r²SCAN predicts that Mo$_{3}$NbB$_{4}$ (Amm2, No. 38) has a closest B–B contact distance of 1.84 Å, a shortest Mo–B bond length of 2.32 Å and a shortest Nb–B bond length of 2.36 Å.
r²SCAN gives NiTaB (P2$_{1}$/m, No. 11) a calculated electronic band gap E$_{g}$ with SOC included of 0.00 eV.
r²SCAN gives In$_{2}$Pt$_{2}$Y (P$\bar{3}$m1, No. 164) an yttrium electric field gradient (V$_{zz}$) of 14.9 ×10²¹ V/m², an electric field gradient asymmetry η at the yttrium nucleus of 0.00, an indium electric field gradient (V$_{zz}$) of -17.3 ×10²¹ V/m², an electric field gradient asymmetry η at the indium nucleus of 0.00, an absolute value of the nuclear quadrupole coupling constant of indium of 323 MHz and a highest In NQR frequency of 53.8 MHz.
r2SCAN+U gives AlMnF$_{5}$ (C2/c, No. 15) an effective mass of holes at 5° to the a-axis of 10 m_e and a hole effective mass along the b axis of 19 m_e.
r²SCAN predicts that CuZrP (I4/mmm, No. 139) has a n(Zr 4d) per atom summed over filled states of 3.3, an E$_{F}$-referenced center of mass of the occupied Zr 4d partial DOS of -3.14 eV, a n(Cu 3d) per atom summed over filled states of 9.7, an E$_{F}$-referenced center of mass of the occupied Cu 3d partial DOS of -3.72 eV, a n(P 3p) per atom summed over filled states of 3.8 and an E$_{F}$-referenced center of mass of the occupied P 3p partial DOS of -4.79 eV.
HSE06 gives HfPu$_{2}$Tl$_{2}$Se$_{6}$ (C2/m, No. 12) a calculated direct gap E$_{g}$^dir of 2.01 eV.
r2SCAN+U gives MnNa$_{2}$O$_{2}$ (C2/c, No. 15) a V/N of 13 A^3/atom.
r²SCAN gives Pt$_{5}$Rh$_{7}$ (C2/m, No. 12) a single-crystal elastic constant C11 of 411 GPa, a single-crystal elastic constant C12 of 215 GPa, a single-crystal elastic constant C13 of 209 GPa, a single-crystal elastic constant C22 of 409 GPa, a single-crystal elastic constant C23 of 217 GPa and a single-crystal elastic constant C33 of 410 GPa.
r2SCAN + spin-orbit coupling predicts that Na3YSc2S6 (C2/m) has a valence-band spin splitting of 0.00 meV, a valence-band spin-splitting coefficient α of 0.00 eV Å, a conduction-band spin splitting Δ$_{c}$ of 0.00 meV and a k-linear conduction-band spin-splitting coefficient of 0.00 eV Å.
r2SCAN+rVV10 gives C6H4N2O2S3 (P21/c) an average electron effective mass of 7.10 m_e.
r²SCAN gives Sr3ZnGe2 (Pnma) a ρλ product along the least favorable axis of 296 ×10⁻¹⁶ Ω m².
r2SCAN + spin-orbit coupling gives MgH$_{2}$P$_{2}$O$_{7}$ (C2/c, No. 15) a valence-band spin splitting of 0.00 meV, a valence-band spin-splitting coefficient α of 0.00 eV Å, a conduction-band spin splitting Δ$_{c}$ of 0.00 meV and a k-linear conduction-band spin-splitting coefficient of 0.00 eV Å.